At the LDA level, Pt5SnSb (space group P4/mmm) shows a density of states N(E) averaged over approximately E_F ± 0.2 eV of 0.429 states/eV per atom.
At the r2SCAN level, V₂Ir₃In (space group #123) shows a lowest optical-branch frequency at the BZ center (negative for an imaginary mode) of 60.98 cm^-1.
At the HSE06 level, YZn2Ge (space group P4/mmm) (+2.4% biaxial strain in the (001) plane) shows a V/N of 20 Å³/atom.
At the r2SCAN level, In₄BPSb₄ (space group #160) shows a formation enthalpy of 0.2 eV/atom.
According to r2SCAN, MgCrCl₆ (space group #148) has a bulk modulus B_0 of 35 GPa.
At the r2SCAN level, Ag₂CdSiS₃Te (space group #8) shows a V/N of 24 Å³/atom.
At the GFN1-xTB (tight binding) level, InGa6P7 (space group I-4m2) shows a bulk modulus B_0 of 71 GPa.
At the r2SCAN level, Y₂ZrO₃ (space group #139) (at the lattice parameters of Y₂ZrN₃) shows a mean nearest-neighbour distance of 2.322 angstrom and a mean O-site bond distance (CN = 6) of 2.396 angstrom.
At the PET-OMat-S (machine-learned potential) level, ScAl4Sb3P2 (space group P1) shows a Voigt–Reuss–Hill shear modulus of 21.49 GPa, a Hill Young's modulus E_H of 57.08 GPa, a max. Γ phonon freq. (computed cell) of 389.2 cm^-1, an enthalpy of mixing ΔH_mix from the I-4 end members ScAl₄P₅ and ScAl₄Sb₅ of 29.00 meV per atom, a Poisson's ratio ν_H in the Hill approximation of 0.328 and a longitudinal wave velocity of the polycrystalline aggregate of 4.853 km s⁻¹.
According to SG4, Cd₂Si₂PSb₂As (space group #5) has a Voigt–Reuss–Hill shear modulus of 26.18 GPa, a Hill Young's modulus E_H of 68.71 GPa, a max. Γ phonon freq. (computed cell) of 435.3 cm^-1, an enthalpy of mixing ΔH_mix from the C2 end members Cd₂Si₂PAs₃ and Cd₂Si₂PSb₃ of 22.77 meV per atom, a Poisson's ratio ν_H in the Hill approximation of 0.312 and a longitudinal wave velocity of the polycrystalline aggregate of 4.340 km s⁻¹.
According to r2SCAN, cubic BAs (space group F-43m) has a lattice constant a of 4.784 angstrom, a mass density of 5.201 g/cm3, a mean nearest-neighbour distance of 2.071 angstrom and a shortest interatomic distance involving B of 2.071 angstrom. When it is measured, a = 4.777 Å and the density is 5.22 g/cm³.
According to MS-B86bl, HfTiZnGa (space group I-4m2) has a formation enthalpy of -0.4 eV/atom.